We ran r2SCAN on HSE06 geometries on a Cd atom occupying a Si lattice site (Cd_Si) in 4H-SiC in P63mc, hexagonal (4H polytype, charge 0, spin 1, on the hexagonal site of Si, about Cs symmetry, nucleus: C with 3 Si at 1.84 to 1.86 Å and 1 Cd at 2.20 Å, with the most spin, mean of 3 alike) and found that its Voronoi atomic spin population ρ is 0.390 electrons.
We ran harmonic transition-state theory on r2SCAN+rVV10//rev-vdW-DF2 on WBr5(ads) → WBr4(ads) + Br(ads) on WSi2(112) (tetragonal, Si termination, Cl precoverage 6.4 nm⁻²) (surface cell area 1.24 nm²) (remark: the same calculation in rev-vdW-DF2 missed its lab check on clean surfaces' barriers; the layer has a lower arrangement that the search missed; the surface itself rearranges; the layer rearranges into a higher form than its reference, and a lower one may exist; may include a further rebuilding of the surface; any barrier to entering the layer is left out; may be too fast, as any rise to the separated fragments isn't counted) and found that its decadic logarithm of the reactive sticking coefficient at 300 °C in the absence of blocking by the layer is -0.8.
We ran transition-state theory on RPBE//r2SCAN+rVV10 on the etch step (*Si)2(*SiI)SiI + H2O(g) → (*Si)2(*SiI)Si(OH) + HI(g) (H2O replacing I) on I/Si(100)-(2×1) with I-Si-Si-I dimers (1.18 nm² surface cell) (remark: r2SCAN+rVV10 missed its lab check on barriers; a higher saddle may lie on the way; includes the strain of a crowded layer) and found that its decadic logarithm of the barrier-crossing frequency per vacant site in s⁻¹ from the gas at 1 Torr and 25 °C is -20.6, its decadic logarithm of the barrier-crossing frequency per vacant site in s⁻¹ from the gas at 1 Torr and 250 °C is -11.2 and its decadic logarithm of the barrier-crossing frequency per vacant site in s⁻¹ from the gas at 1 Torr and 600 °C is -6.1.
We ran HSE06 on r2SCAN geometries on an O atom (bonded to 1 In and 3 Zn; to 1 In and 2 Zn without the defect; 3.12 Å from the defect) at an O vacancy (charge 0; the missing O was bonded to 1 In and 3 Zn; nearest metals Zn at 1.7 Å, In at 1.8 Å, Zn at 2.1 Å, Zn at 2.2 Å and Zn at 3.2 Å) in amorphous ternary oxide containing indium and zinc in a mole ratio of 1 to 5 (remark: such values missed their lab check; a learned potential made the glass; includes a lasting rearrangement of the glass) and found that its ¹⁷O C_Q is 4.29 MHz.